Formula; Symmetry; Case; Functional; Result; observed
α-Ga4GeO8; C2/m; Sn substituting for Ga (6-fold site), 1 in 8; r2SCAN; "lattice constant a 12.51 Å; lattice constant b 3.059 Å; lattice constant c 9.548 Å; mean distance from the doped site to its 6 nearest neighbours 2.087 Å; change in volume per atom 5.149 %"; -
ordered In0.5Ga0.25Al0.25N; P3m1, No. 156; -; PBE; "lattice constant a 3.367 Å; lattice constant c 11.06 Å; density 5.845 g/cm³; mean distance to the nearest neighbour 1.992 Å; shortest distance between two atoms 1.876 Å"; -
ordered Mg0.5Cd0.5Te; R3m, No. 160; -; PBE; "lattice constant a 4.648 Å; lattice constant c 22.69 Å"; -
pentlandite-type FeCo8S8; -; -; PBEsol; "lattice constant a 9.614 Å; density 5.858 g/cm³; mean distance to the nearest neighbour 2.116 Å; mean distance from S to its 4 nearest neighbours 2.148 Å"; -
AgCu2Al; Cmmm, No. 65; palladium at the copper position, substituted fraction x = 1/16; PBE; "lattice constant a 5.572 Å; lattice constant b 7.116 Å; lattice constant c 2.886 Å; mean distance from the doped site to its 12 nearest neighbours 2.757 Å; change in volume per atom 0.744 %"; -
ordered Zr0.5Ti0.5N; R-3m, No. 166; -; PBE; "lattice constant a 3.135 Å; lattice constant c 30.64 Å"; -
Ga2NP; P3m1, No. 156; -; PBEsol; "lattice constant a 3.503 Å; lattice constant c 5.841 Å; density 4.935 g/cm³; mean distance to the nearest neighbour 2.064 Å; shortest distance between two atoms 1.954 Å"; -
Pd5PtGe3; Amm2, No. 38; -; PBEsol; "lattice constant a 3.487 Å; lattice constant b 11.51 Å; lattice constant c 6.662 Å; density 11.74 g/cm³; mean distance to the nearest neighbour 2.516 Å; shortest distance between two atoms 2.462 Å"; -
2H-WSSe; -; phosphorus at the sulfur position, substituted fraction x = 1/8; r²SCAN+D3(BJ); "lattice constant a 3.247 Å; lattice constant c 12.53 Å; mean distance from the doped site to its 3 nearest neighbours 2.403 Å; change in volume per atom -0.563 %"; -
hafnium carbide; P6_3/mmc, No. 194; -; PBE; "lattice constant a 3.850 Å; lattice constant c 4.633 Å; density 10.64 g/cm³; mean distance to the nearest neighbour 2.223 Å; shortest distance between two atoms 2.223 Å"; HfC (fcc, Fm-3m): density = 12.67 g/cm³
alpha-cristobalite silica; P4_12_12, No. 92; boron at the silicon position, 25% B-doped; LDA; "lattice constant a 4.774 Å; lattice constant c 6.454 Å; mean distance from the doped site to its 4 nearest neighbours 1.447 Å; change in volume per atom -12.73 %"; -
TiRuGe; -; (001) film, about 12 Å thick (on the ordered crystal's own axes); PBEsol; "lattice constant a 3.944 Å; mean distance to the nearest neighbour 2.584 Å; height between the outermost atoms 9.457 Å"; -